Computed values

With SOGGA, we obtain for a neutral S vacancy (site 5 of 5) in TaW3S5Se3 (Pm) (24-atom cell) (remark: doubtful: the average over energy may be far from the value at the Fermi level itself, and can even change the other way) a near-Fermi-level density of states (DOS, window half-width ≈ 0.4 eV) of 0.163 states/eV per atom. With SOGGA, we obtain for the point defect Cu(U)× in UCu5 (#216) (calculated in a cell of 24 atoms) a near-Fermi-level density of states (DOS, window half-width ≈ 0.4 eV) of 1.467 states/eV per atom and a largest single-site spin moment (m_max) of 0.000 μ_B. With GGA-PBEsol, we obtain for La2AsTe (#166) a near-Fermi-level density of states (DOS, window half-width ≈ 0.4 eV) of 0.416 states/eV per atom. Calculations on CrB-type TaB with mBEEF yield a near-Fermi-level density of states (DOS, window half-width ≈ 0.4 eV) of 0.205 states/eV per atom. With DFT-LDA, we obtain for PtPdGe2 (#31) a near-Fermi-level density of states (DOS, window half-width ≈ 0.4 eV) of 0.292 states/eV per atom. Calculations on Zr5InPb3 (#193) with optPBE-vdW yield a near-Fermi-level density of states (DOS, window half-width ≈ 0.4 eV) of 0.709 states/eV per atom. With HSE, we obtain for the point defect In(Zn) (next to 5 Ir, 1 Sr and 4 Zn) in SrIr5Zn7 (#5) (site fraction 1/14) a near-Fermi-level density of states (DOS, window half-width ≈ 0.4 eV) of 0.371 states/eV per atom. With OFR2, we obtain for NbV2W9 (#71) (remark: doubtful: the average over energy may be far from the value at the Fermi level itself, and can even change the other way) a near-Fermi-level density of states (DOS, window half-width ≈ 0.4 eV) of 0.453 states/eV per atom. Calculations on the point defect Pd(Pt) in Pt2In3 (#164) (site fraction 1/18) with GGA-PBEsol yield a near-Fermi-level density of states (DOS, window half-width ≈ 0.4 eV) of 0.238 states/eV per atom. Calculations on Hf2CrIn (P4/mmm) with SCAN yield a near-Fermi-level density of states (DOS, window half-width ≈ 0.4 eV) of 0.639 states/eV per atom. Calculations on Sc2HfFe9 (#166) with optPBE-vdW yield a near-Fermi-level density of states (DOS, window half-width ≈ 0.4 eV) of 1.029 states/eV per atom, a spin polarization near the Fermi level of -7.30 % and a largest single-site spin moment (m_max) of 1.632 μ_B. With r2SCAN+SOC, we obtain for the point defect Li(Zn) in Y5Zn2Bi (#140) (site fraction 1/8) a near-Fermi-level density of states (DOS, window half-width ≈ 0.4 eV) of 0.826 states/eV per atom. Calculations on SnZnTe2 (Pmmn) with vdW-DF3-opt2 (remark: doubtful) yield a near-Fermi-level density of states (DOS, window half-width ≈ 0.4 eV) of 0.138 states/eV per atom. Calculations on the point defect Ni(Cu) in RuCo5Cu2 (#187) (doped with 25% nickel) with DFT-LDA yield a near-Fermi-level density of states (DOS, window half-width ≈ 0.4 eV) of 1.167 states/eV per atom, a spin polarization near the Fermi level of -22.51 %, a total spin moment ms of the cell of 15.54 μ_B and a largest single-site spin moment (m_max) of 1.557 μ_B. With HSE, we obtain for TiRhPdCu (#47) a near-Fermi-level density of states (DOS, window half-width ≈ 0.4 eV) of 0.251 states/eV per atom. Calculations on the point defect Zn(Al) in CaMgPt2Al2 (#164) (site fraction 1/12) with BEEF-vdW (remark: doubtful) yield a near-Fermi-level density of states (DOS, window half-width ≈ 0.4 eV) of 0.390 states/eV per atom. With HSE, we obtain for Zr5TiGa2C2 (#38) a near-Fermi-level density of states (DOS, window half-width ≈ 0.4 eV) of 0.502 states/eV per atom and an excess enthalpy over a mechanical mixture of Cmcm Ti3GaC and Cmcm Zr3GaC of 26.79 meV/atom. With optB88-vdW, we obtain for the point defect H(i)× in La4Ge3 (#220) (calculated in a cell of 28 atoms) (remark: doubtful) a near-Fermi-level density of states (DOS, window half-width ≈ 0.4 eV) of 0.628 states/eV per atom. Calculations on the point defect H(i)× in Sc3Si5 (#1) (calculated in a cell of 32 atoms) with DFT-LDA yield a near-Fermi-level density of states (DOS, window half-width ≈ 0.4 eV) of 0.294 states/eV per atom. Calculations on the point defect V(Mg)× (next to 6 La, 6 Mg and 2 Sr) in SrMg6La5 (#12) (calculated in a cell of 24 atoms) with TASK yield a near-Fermi-level density of states (DOS, window half-width ≈ 0.4 eV) of 0.916 states/eV per atom. With DFT-LDA, we obtain for the point defect V(Rh)× in Sr3RhN3 (#176) (calculated in a cell of 28 atoms) a near-Fermi-level density of states (DOS, window half-width ≈ 0.4 eV) of 0.758 states/eV per atom. Calculations on the point defect Se(O) (2-fold site) in IrCu2O5 (#15) (site fraction 1/30) with GGA-PBEsol yield a near-Fermi-level density of states (DOS, window half-width ≈ 0.4 eV) of 0.681 states/eV per atom. With HSE, we obtain for the point defect Pb(In) in Cu5In (#189) (site fraction 1/6) a near-Fermi-level density of states (DOS, window half-width ≈ 0.4 eV) of 0.249 states/eV per atom. Calculations on La2RhNi3Si4 (#115) with HSE yield a near-Fermi-level density of states (DOS, window half-width ≈ 0.4 eV) of 0.433 states/eV per atom. Calculations on the point defect Mo(Ti) (site 1 of 7) in Ti13Nb3 (#38) (site fraction 1/26) with GGA-PBEsol yield a near-Fermi-level density of states (DOS, window half-width ≈ 0.4 eV) of 1.512 states/eV per atom. Calculations on the point defect V(Au)× in HfAuCu4 (#216) (calculated in a cell of 24 atoms) with GGA-PBEsol yield a near-Fermi-level density of states (DOS, window half-width ≈ 0.4 eV) of 0.457 states/eV per atom. Calculations on Ti5Si (#155) with r²SCAN yield a near-Fermi-level density of states (DOS, window half-width ≈ 0.4 eV) of 0.868 states/eV per atom. Calculations on a neutral Ti vacancy (next to 4 Co, 4 Ru, 1 Ta and 5 Ti) in Ti3Ta2Ru4Co (P4mm) (40-atom cell) with r²SCAN yield a near-Fermi-level density of states (DOS, window half-width ≈ 0.4 eV) of 0.707 states/eV per atom. With r²SCAN, we obtain for Sn substituting for In in Pd2InGa (P63/mmc) (1 in 8) a near-Fermi-level density of states (DOS, window half-width ≈ 0.4 eV) of 0.269 states/eV per atom. Calculations on the point defect Hf(Ta) in 2H-TaS2 (#194) (doped with 7.14% hafnium) with SCAN+rVV10 (remark: doubtful: the cells may differ in a second way, such as a distortion that only some of them made, so their differences needn't come from the stated change) yield a near-Fermi-level density of states (DOS, window half-width ≈ 0.4 eV) of 0.560 states/eV per atom. With MS-PBEl, we obtain for the point defect Ag(i)× in Ag2GeTe3 (#8) (calculated in a cell of 30 atoms) a near-Fermi-level density of states (DOS, window half-width ≈ 0.4 eV) of 0.239 states/eV per atom. With GGA-PBEsol, we obtain for the point defect Bi(i)× in In10Sn4Bi (#87) (calculated in a cell of 30 atoms) a near-Fermi-level density of states (DOS, window half-width ≈ 0.4 eV) of 0.493 states/eV per atom.